Computed values

We ran HSE06 on r²SCAN geometries on Si in P63/mmc (hexagonal-diamond structure, in tension along [10-10], other stresses relaxed) (remark: on a coarse k-mesh that may miss the band edges) and found that its band-gap energy at the highest point of the r2SCAN stress–strain curve is 0.00 eV.

We ran r2SCAN meta-GGA on GeTe (germanium(II) telluride) in No. 160 (polar rhombohedral phase, uniaxial tensile stress along [10-11], lateral stresses relaxed) (remark: on a coarse k-mesh that may miss the band edges) and found that its band-gap energy at the highest point of the r2SCAN stress–strain curve is 0.44 eV.

When P (elemental phosphorus) in No. 64 (A17 type, a < c < b, [001] tensile loading with all other stress components relaxed) is calculated with HSE06 on r²SCAN+rVV10 geometries (remark: on a coarse k-mesh that may miss the band edges), the band-gap energy at the r2SCAN+rVV10 stress maximum is 0.00 eV.

We ran HSE06 on r²SCAN geometries on LiF in Fm-3m (in tension along [110], other stresses relaxed) (remark: past the first instability in r2SCAN; on a coarse k-mesh that may miss the band edges) and found that its band-gap energy at the highest point of the r2SCAN stress–strain curve is 9.54 eV.

We ran HSE06 on r²SCAN geometries on CdS (cadmium(II) sulfide) in No. 186 (wurtzite, (10-10)[-12-10] shear, all other stress components relaxed) (remark: on a coarse k-mesh that may miss the band edges) and found that its band-gap energy at the highest point of the r2SCAN stress–strain curve is 1.88 eV.

When an ordered alloy formed by replacing 1 out of every 8 As atoms with P in GaAs (gallium monoarsenide) in No. 216 (charge-neutral Ga8As7P cell with F-43m symmetry, sheared on the (111) plane in the [11-2] direction, remaining stresses relaxed to zero) is calculated with r2SCAN meta-GGA (remark: on a k-mesh that may miss the band edges), the computed bandgap Eg under 0% shear deformation (lowest empty minus highest filled level, zero when the guest atom adds free electrons or holes) is 1.05 eV, the computed bandgap Eg under 1.4% shear deformation (lowest empty minus highest filled level, zero when the guest atom adds free electrons or holes) is 1.01 eV, the computed bandgap Eg under 3.5% shear deformation (lowest empty minus highest filled level, zero when the guest atom adds free electrons or holes) is 0.93 eV, the computed bandgap Eg under 7% shear deformation (lowest empty minus highest filled level, zero when the guest atom adds free electrons or holes) is 0.80 eV, the computed bandgap Eg under 10.5% shear deformation (lowest empty minus highest filled level, zero when the guest atom adds free electrons or holes) is 0.67 eV and the computed bandgap Eg under 14% shear deformation (lowest empty minus highest filled level, zero when the guest atom adds free electrons or holes) is 0.49 eV.

We ran r2SCAN meta-GGA on brittle cleavage parallel to the (100) crystallographic plane of BaTiO3 (barium titanium oxide) in No. 99 (tetragonal perovskite structure, split at a plane spacing of 1.99 Å into an Ti,O-terminated side and an Ba,O-terminated side) (remark: in r2SCAN the structure is unstable, or nearly so, even before it's strained; on a k-mesh that may miss the band edges) and found that its computed bandgap at a rigid opening displacement of 0.15 Å is 2.17 eV, its computed bandgap at a rigid opening displacement of 0.3 Å is 2.08 eV, its computed bandgap at a rigid opening displacement of 0.45 Å is 1.97 eV, its computed bandgap at a rigid opening displacement of 0.6 Å is 1.88 eV, its computed bandgap at a rigid opening displacement of 0.8 Å is 1.76 eV and its computed bandgap at a rigid opening displacement of 1.05 Å is 1.66 eV.

We ran r²SCAN+rVV10 on brittle cleavage parallel to the (0001) crystallographic plane of HfSe2 (hafnium(IV) selenide) in No. 164 (1T polytype, cleaved between atomic planes 3.10 Å apart, Se-terminated on both sides) (remark: on a k-mesh that may miss the band edges) and found that its computed bandgap at a rigid opening displacement of 1.05 Å is 0.81 eV, its computed bandgap at a rigid opening displacement of 1.4 Å is 0.82 eV, its computed bandgap at a rigid opening displacement of 1.9 Å is 0.82 eV, its computed bandgap at a rigid opening displacement of 2.6 Å is 0.83 eV and its computed bandgap at a rigid opening displacement of 3.6 Å is 0.83 eV.